Calculated properties

When the reaction Al(CH3)I2* → Al(CH3)I* + I* on Mo(110) is calculated with harmonic transition-state theory on r2SCAN+rVV10//rev-vdW-DF2 (remark: the same calculation in rev-vdW-DF2 missed its lab check on barriers; an adsorbate has partly split; a pose with a barely broken bond is lower), the log10 of the backward rate constant in s⁻¹ (300 °C, per site at unit coverages) is 8.7.